With HSE12s, we obtain for SrGaSi [P-6m2, no. 187] a calculated Eg of 0.00 eV.
Calculations on Cs5AuBr4(001) surface [I4/mmm, no. 139] (18.0 Å film) with HSE12 yield a conduction band minimum below the vacuum level of 1.53 eV.
With r2SCAN+SOC, we obtain for Au2Cu3Al2(001) surface [C2/m, no. 12] (18.9 Å film) a density of states N(E) averaged over approximately EF ± 0.2 eV of 0.309 states/eV per atom.
With GGA-PBEsol, we obtain for the (010) surface of MgSc5Se6 [C2/m] (5.7 Å film) a calculated Eg of 0.00 eV.
With r²SCAN, we obtain for InP(001) surface [P4_2/mnm, no. 136] (18.7 Å film) a conduction band minimum below the vacuum level of 4.23 eV. In experiments on InP (F-43m), the electron affinity is 4.4 eV (approximate value).
With MACE-MPA-0 (machine-learned potential), we obtain for HfTaSi [P4/mbm, no. 127] a Hill-averaged shear modulus GH of 88.11 GPa, a Young's modulus E in the Hill approximation of 226.6 GPa, a stiffness matrix element C11 of 278.1 GPa, a stiffness matrix element C12 of 121.5 GPa, a stiffness matrix element C13 of 129.2 GPa and a stiffness matrix element C33 of 269.6 GPa.
Calculations on neutral antisite zinc on the platinum sublattice (Zn_{Pt}) in SrMgPt2Zn [I-4m2, no. 119] (25-atom cell, from the pure elements) with SCAN+rVV10 (remark: doubtful: it includes the strain energy of another functional's geometry) yield a defect formation enthalpy ΔHf of 1.49 eV.
Calculations on LaSc3N2O3 [Cm] with HSE06 yield a density of 4.570 g/cm³, a mean nearest-neighbour distance of 2.140 Å, a lattice parameter a of 11.26 Å, a unit-cell edge length b of 3.274 Å, a lattice parameter c of 8.140 Å and a lattice parameter β (conventional cell) of 122.1 deg.
With HISS, we obtain for H substituting for O in Bi2O2Te [I4/mmm] (10% H) a density of states N(E) averaged over approximately EF ± 0.4 eV of 0.178 states/eV per atom.
With HSE06, we obtain for AgH3NBr(010) surface [P2_1/m, no. 11] (14.8 Å film) a conduction band minimum below the vacuum level of 2.31 eV.
Calculations on the (11-20) surface of MnFe3Ni [R3m] (4.8 Å film) with GGA-PBEsol (remark: doubtful) yield a density of states N(E) averaged over approximately EF ± 0.2 eV of 1.161 states/eV per atom, a spin polarisation in the vicinity of the Fermi level of -29.46 % and a maximum local spin moment of 3.030 Bohr magnetons.
Calculations on iodine incorporated on the tellurium sublattice (I_{Te}) in Be2CuGaTe4 [I-42m, no. 121] (1 in 16) with HSE06 (remark: doubtful: it includes the strain energy of another functional's geometry) yield a substitution energy E_sub of 1.58 eV.
With r²SCAN, we obtain for Nb2MnSi2(100) surface [P4/mbm, no. 127] (12.6 Å film) (remark: not the ground state) a magnetic moment of 0.63 Bohr magnetons per atom.
With GGA-PBEsol, we obtain for Y2HfN3 [P-3m1, no. 164] (remark: without LO-TO splitting) a top zone-centre optical mode of 523 1/cm.
With r²SCAN, we obtain for cerium incorporated on the niobium sublattice (Ce_{Nb}) in layered LiNbO2 (1 in 8) a substitution energy E_sub of 1.95 eV.
Calculations on Ta6CuPd3 [Amm2, no. 38] with PET-MAD-S 1.6 (machine-learned potential) yield a compression modulus of 176 GPa.